Calculated properties

## Co2 N5 Ta1 Zr2 (P1, triclinic)
r²SCAN+rVV10 results
formation energy: -1.15 eV per atom

## Fr4 Sn1 Te4 (P-42_1c, tetragonal)
r²SCAN+rVV10 results
net magnetic moment: 0.00 μB per atom

## (1 1 0)-oriented CuAu-ordered In0.5Ga0.5Sb surface
r²SCAN+rVV10 results
surface energy: 0.71 J/m²

## (11-20)-oriented Cu1 Te2 Y1 surface (P3m1, trigonal)
DFT (r2SCAN) results
surface energy: 0.53 J/m²

## CaZrO (P3m1)
DFT (r2SCAN) results
remark: the magnetic order is undecided
net magnetic moment: 0.02 μB per atom

## HfTi2Cr3Ge3 (Amm2)
DFT (r2SCAN) results
formation energy: -0.45 eV per atom

## Sb5 Ti1 Y4 (P-3m1, trigonal)
r²SCAN+rVV10 results
remark: the magnetic order is undecided
largest atomic moment: 0.70 μB
magnetisation: 0.04 T
size of the spin polarisation at Fermi level: 1 %
lead of parallel spins over the best other order: 1 meV per magnetic atom

## Mn12 Ni4 Ta1 Ti3 Zr4 (R3, rhombohedral)
DFT (r2SCAN) results
formation energy: -0.18 eV per atom

## (0 0 1)-oriented Co3 Ge3 Mo2 Sc1 surface (Imm2, orthorhombic), without spin polarization
r²SCAN+rVV10 results
remark: may be polar
surface energy: 2.65 J/m²

## Au7 C1 Sn2 (C2/m, monoclinic)
DFT (r2SCAN) results
density: 13.82 g/cm³
energy above competing phases: 87 meV/atom
cohesive energy: 3.77 eV/atom
states at Fermi level: 0.27 per eV per atom

## La1 N3 W2 (I-4m2, tetragonal)
DFT (r2SCAN) results
density: 10.50 g/cm³
energy above competing phases: 217 meV/atom
cohesive energy: 6.51 eV/atom
states at Fermi level: 0.23 per eV per atom

## Rb2PbSn (C2/c)
r²SCAN+rVV10 results
density: 4.80 g/cm³
energy above competing phases: 16 meV/atom
cohesive energy: 2.41 eV/atom